First-principles data

- orthorhombic Bi₂ZnSrCa (Cmc2₁): evGW0@r2SCAN computed band gap 0.27 eV
- LiVOsPb (F-43m): M08-SO computed band gap 2.81 eV
- FeSi4As4 (P1): HSE06 computed band gap 1.66 eV
- monoclinic AgLaSrSe₃ (P2₁/m): WC computed band gap 1.16 eV
- monoclinic Sn₂Sr₄SbP₃ (Cm): HSE06 computed band gap 0.73 eV
- trigonal Al₂MnMo₃C₂(112̄0) slab (P3m1), 5.9 Å thick film: PBEsol computed band gap 0.00 eV
- rhombohedral Sc₂Y₃(112̄0) slab (R3̄m), 5.1 Å thick film: HSEsol computed band gap 0.00 eV
- tetragonal ZnAgAu₂(110) slab (P4/mmm), 10.4 Å thick film: HSE06 computed band gap 0.00 eV
- ZnNaK₂F₆, (110)-oriented film, thickness ≈ 9 Å, Br substituted for the outermost F: PBEsol+D3(BJ) computed band gap 0.00 eV
- HfNbAu (P4/nmm), (100) surface, 6.8 Å film: HSE06 computed band gap 0.00 eV
- hexagonal Rh₃Ru₄(0001) slab (P6₃/m), 10.7 Å thick film: LDA computed band gap 0.00 eV
- CdGeAsP (I212121): TPSSh computed band gap 0.95 eV
- tetragonal Al₅Ni₂Co₂Ru(110) slab (P4mm), 8.2 Å thick film: HSE06 computed band gap 0.00 eV
- tetragonal Zn₅NbZr₄(110) slab (P4/mmm), 4.8 Å thick film: HSE06 computed band gap 0.00 eV
- CaPt2GaSn (P4/nmm): HSE06 computed band gap 0.00 eV
- Zr4N5 (I4/m): r²SCAN computed band gap 0.00 eV